Calculated properties

HgCd$_2$S$_3$ (Cmc2$_1$) by r2SCAN+rVV10 => rms displacement at 298 K (Hg, a) 0.170 Å, rms displacement at 298 K (Hg, b) 0.177 Å, rms displacement at 298 K (Hg, c) 0.182 Å, rms displacement at 298 K (Cd, a) 0.142 Å, rms displacement at 298 K (Cd, b) 0.141 Å, rms displacement at 298 K (Cd, c) 0.146 Å
Ag2SiSe3 (P21/c) by r2SCAN + SOC (remark: The undoped crystal's own electrons and holes change the coefficient by 10 μV/K or more up to 10¹⁸ per cm³ at 900 K, and the second set's often at heavier doping and lower temperature too. Those values hang on the gap, and on giving electrons and holes the same relaxation time. r2SCAN usually makes a gap too narrow. HSE06 gives these bands a gap of 1.68 eV) => undoped carriers of each sign (600 K) 7.5e+14 per cm³
Ti$_4$AuGaN$_2$ (P$\bar{6}$m2), recoil-free γ-ray resonance absorption by gold-197 by r²SCAN => quadrupole splitting (Au) -3.87 mm/s, field gradient Vzz (Au) -36.5 ×10²¹ V/m², field gradient's asymmetry (Au) 0.00
La6Ir4Ag (Cmcm) by r²SCAN => field gradient's asymmetry (Ag) 0.47